gaseous PdH, name: palladium monohydride; binary-encounter-Bethe (BEB) theory on G0W0 levels//ωB97X-D3(BJ) (remark: not checked against measurements); electron-impact ionization rate coefficient (Maxwellian electrons, kT = 2 eV): 4.7e-16 m³/s; electron-impact ionization rate coefficient (Maxwellian electrons, kT = 3 eV): 3e-15 m³/s; electron-impact ionization rate coefficient (Maxwellian electrons, kT = 5 eV): 1.6e-14 m³/s; electron-impact ionization rate coefficient (Maxwellian electrons, kT = 10 eV): 6.5e-14 m³/s
gaseous MoOCl(NEtMe), name: chloro(ethylmethylamido)oxomolybdenum; binary-encounter-Bethe (BEB) theory on G0W0 levels//ωB97X-D3(BJ) (remark: not checked against measurements; a ground state's spin is unsure); electron-impact ionization rate coefficient (Maxwellian electrons, kT = 2 eV): 6.4e-16 m³/s; electron-impact ionization rate coefficient (Maxwellian electrons, kT = 3 eV): 4.8e-15 m³/s; electron-impact ionization rate coefficient (Maxwellian electrons, kT = 5 eV): 3e-14 m³/s; electron-impact ionization rate coefficient (Maxwellian electrons, kT = 10 eV): 1.5e-13 m³/s
gaseous AuMe(PMe3), name: methyl(trimethylphosphine)gold; binary-encounter-Bethe (BEB) theory on G0W0 levels//ωB97X-D3(BJ) (remark: not checked against measurements); electron-impact ionization rate coefficient (Maxwellian electrons, kT = 2 eV): 1e-15 m³/s; electron-impact ionization rate coefficient (Maxwellian electrons, kT = 3 eV): 7e-15 m³/s; electron-impact ionization rate coefficient (Maxwellian electrons, kT = 5 eV): 4e-14 m³/s; electron-impact ionization rate coefficient (Maxwellian electrons, kT = 10 eV): 1.9e-13 m³/s
gaseous TaO2(OH), name: hydroxodioxotantalum; binary-encounter-Bethe (BEB) theory on G0W0 levels//ωB97X-D3(BJ) (remark: not checked against measurements); electron-impact ionization rate coefficient (Maxwellian electrons, kT = 2 eV): 1.9e-16 m³/s; electron-impact ionization rate coefficient (Maxwellian electrons, kT = 3 eV): 1.8e-15 m³/s; electron-impact ionization rate coefficient (Maxwellian electrons, kT = 5 eV): 1.2e-14 m³/s; electron-impact ionization rate coefficient (Maxwellian electrons, kT = 10 eV): 6.6e-14 m³/s
gaseous AlCl2(SMe), name: dichloro(methanethiolato)aluminium; binary-encounter-Bethe (BEB) theory on G0W0 levels//ωB97X-D3(BJ) (remark: not checked against measurements); electron-impact ionization rate coefficient (Maxwellian electrons, kT = 2 eV): 3.7e-16 m³/s; electron-impact ionization rate coefficient (Maxwellian electrons, kT = 3 eV): 3.3e-15 m³/s; electron-impact ionization rate coefficient (Maxwellian electrons, kT = 5 eV): 2.3e-14 m³/s; electron-impact ionization rate coefficient (Maxwellian electrons, kT = 10 eV): 1.2e-13 m³/s
gaseous Ni(OH)(iPr-amd), name: (N,N'-diisopropylacetamidinato)(hydroxo)nickel; binary-encounter-Bethe (BEB) theory on G0W0 levels//ωB97X-D3(BJ) (remark: not checked against measurements); electron-impact ionization rate coefficient (Maxwellian electrons, kT = 2 eV): 8.1e-16 m³/s; electron-impact ionization rate coefficient (Maxwellian electrons, kT = 3 eV): 6e-15 m³/s; electron-impact ionization rate coefficient (Maxwellian electrons, kT = 5 eV): 3.8e-14 m³/s; electron-impact ionization rate coefficient (Maxwellian electrons, kT = 10 eV): 2e-13 m³/s
gaseous YCl3(NMe3), name: trichloro(trimethylamine)yttrium; binary-encounter-Bethe (BEB) theory on G0W0 levels//ωB97X-D3(BJ) (remark: not checked against measurements); electron-impact ionization rate coefficient (Maxwellian electrons, kT = 2 eV): 5.4e-16 m³/s; electron-impact ionization rate coefficient (Maxwellian electrons, kT = 3 eV): 5e-15 m³/s; electron-impact ionization rate coefficient (Maxwellian electrons, kT = 5 eV): 3.4e-14 m³/s; electron-impact ionization rate coefficient (Maxwellian electrons, kT = 10 eV): 1.8e-13 m³/s
gaseous CoCl(CO)2, name: dicarbonylchlorocobalt; binary-encounter-Bethe (BEB) theory on Hartree-Fock orbitals with an ωB97M-V threshold (remark: not checked against measurements); electron-impact ionization rate coefficient (Maxwellian electrons, kT = 2 eV): 2.3e-16 m³/s; electron-impact ionization rate coefficient (Maxwellian electrons, kT = 3 eV): 1.9e-15 m³/s